Simulation summary

compound & symmetry & case & theory & result \\
\hline
(10-10)-oriented delafossite CoPdO2 surface & R-3m & d_slab = 6.6 Å & PBE & mean NN distance 1.882 Å; height difference between the highest and lowest nuclei in the film 5.843 Å; shortest interatomic distance 1.775 Å \\
aluminum diboride & - & film, in (10-11) orientation,, t ≈ 12 Å, outermost Al atoms replaced with Mg & PBEsol & mean NN distance 1.897 Å; out-of-plane distance between the outermost atoms 11.01 Å; distance from a substituted site to the nearest host atom in the film 2.328 Å \\
(100)-oriented Ag2Na3Cl5 surface & C2/m & d_slab = 5.7 Å & PBE & mean NN distance 2.523 Å; height difference between the highest and lowest nuclei in the film 3.843 Å; shortest interatomic distance 2.461 Å \\
(001)-oriented NbHfN2 surface & Pmmn & d_slab = 10.5 Å & PBEsol & mean NN distance 2.176 Å; height difference between the highest and lowest nuclei in the film 9.193 Å; shortest interatomic distance 2.147 Å \\
Na4OBr2 & I4/mmm & (001) surface, 14.5 Å film & LDA & mean NN distance 2.425 Å; height difference between the highest and lowest nuclei in the film 11.73 Å; shortest interatomic distance 2.197 Å \\
alpha-lead monoxide & P4/nmm & nanosheet, 3 ML & rev-vdW-DF2 & mean NN distance 2.339 Å; out-of-plane distance between the outermost atoms 12.72 Å; mean interlayer d-spacing 5.159 Å \\
(100)-oriented Pb5Se3Te2 surface & C2/m & d_slab = 12.7 Å & PBEsol & mean NN distance 2.906 Å; height difference between the highest and lowest nuclei in the film 11.19 Å; shortest interatomic distance 2.793 Å \\
(111)-oriented cubic silver(I) oxide surface & - & d_slab = 8.1 Å & PBEsol & mean NN distance 2.045 Å; height difference between the highest and lowest nuclei in the film 6.747 Å; shortest interatomic distance 2.017 Å \\
NiS & P42/mmc & (101) surface, 11.4 Å film & PBEsol & mean NN distance 2.127 Å; height difference between the highest and lowest nuclei in the film 9.611 Å; shortest interatomic distance 2.076 Å \\
(010)-oriented La2OS2 surface & Pnma & d_slab = 6.1 Å & PBE & mean NN distance 2.509 Å; height difference between the highest and lowest nuclei in the film 6.098 Å; shortest interatomic distance 2.130 Å \\
(11-20)-oriented AlCoO3 surface & R-3 & d_slab = 9.6 Å & PBEsol & mean NN distance 1.844 Å; height difference between the highest and lowest nuclei in the film 9.049 Å; shortest interatomic distance 1.781 Å \\
orthorhombic germanium monosulfide & Pnma & nanosheet, 2 ML & rev-vdW-DF2 & mean NN distance 2.435 Å; out-of-plane distance between the outermost atoms 7.906 Å; mean interlayer d-spacing 5.288 Å \\
(11-20)-oriented YKS2 surface & R-3m & d_slab = 8.1 Å & r2SCAN & mean NN distance 2.761 Å; height difference between the highest and lowest nuclei in the film 6.413 Å; shortest interatomic distance 2.587 Å \\
high-temperature clinoenstatite (magnesium metasilicate) & - & (001) face, d_slab = 7.4 Å & PBEsol & mean NN distance 1.696 Å; height difference between the highest and lowest nuclei in the film 6.162 Å; shortest interatomic distance 1.557 Å \\
PdAuSn8 & C222 & (010) surface, 17.4 Å film & PBEsol & mean NN distance 2.774 Å; height difference between the highest and lowest nuclei in the film 14.28 Å; shortest interatomic distance 2.727 Å \\
(010)-oriented Mo2W surface & Fmmm & d_slab = 8.9 Å & r2SCAN & mean NN distance 2.670 Å; height difference between the highest and lowest nuclei in the film 6.566 Å; shortest interatomic distance 2.666 Å \\